Simulation summary

gaseous AsH2(NEt2), name: (diethylamino)arsine
functional: binary-encounter-Bethe (BEB) theory on Hartree-Fock orbitals with an ωB97M-V threshold
remark: not checked against measurements
maximum of the total ionization cross section σ_ion(E) for electron collisions: 17.5 Å²
energy of the electron-impact ionisation cross-section maximum: 72 eV

gaseous InF3(py), name: trifluoro(pyridine)indium
functional: binary-encounter-Bethe (BEB) theory on Hartree-Fock orbitals with an ωB97M-V threshold
remark: not checked against measurements
maximum of the total ionization cross section σ_ion(E) for electron collisions: 16.5 Å²
energy of the electron-impact ionisation cross-section maximum: 98 eV

gaseous SiMe2Cl2, name: dichlorodimethylsilane
functional: binary-encounter-Bethe (BEB) theory on Hartree-Fock orbitals with an ωB97M-V threshold
remark: not checked against measurements
maximum of the total ionization cross section σ_ion(E) for electron collisions: 14.5 Å²
energy of the electron-impact ionisation cross-section maximum: 72 eV

gaseous NMe, name: methylnitrogen
functional: binary-encounter-Bethe (BEB) theory on Hartree-Fock orbitals with an ωB97M-V threshold
remark: not checked against measurements
maximum of the total ionization cross section σ_ion(E) for electron collisions: 4.55 Å²
energy of the electron-impact ionisation cross-section maximum: 81 eV

gaseous Te(CF3), name: (trifluoromethyl)tellurium
functional: binary-encounter-Bethe (BEB) theory on Hartree-Fock orbitals with an ωB97M-V threshold
remark: not checked against measurements
maximum of the total ionization cross section σ_ion(E) for electron collisions: 8.40 Å²
energy of the electron-impact ionisation cross-section maximum: 86 eV

gaseous HfMe2, name: dimethylhafnium
functional: binary-encounter-Bethe (BEB) theory on Hartree-Fock orbitals with an ωB97M-V threshold
remark: not checked against measurements; Hartree-Fock's electronic state may differ from DFT's; the spin-orbit correction may lower a closed shell slightly too much
maximum of the total ionization cross section σ_ion(E) for electron collisions: 12.1 Å²
energy of the electron-impact ionisation cross-section maximum: 60 eV

gaseous Sn(acac), name: (acetylacetonato)tin
functional: binary-encounter-Bethe (BEB) theory on Hartree-Fock orbitals with an ωB97M-V threshold
remark: not checked against measurements
maximum of the total ionization cross section σ_ion(E) for electron collisions: 17.8 Å²
energy of the electron-impact ionisation cross-section maximum: 72 eV

gaseous RuMe, name: methylruthenium
functional: binary-encounter-Bethe (BEB) theory on Hartree-Fock orbitals with an ωB97M-V threshold
remark: not checked against measurements; Hartree-Fock's electronic state may differ from DFT's
maximum of the total ionization cross section σ_ion(E) for electron collisions: 9.58 Å²
energy of the electron-impact ionisation cross-section maximum: 69 eV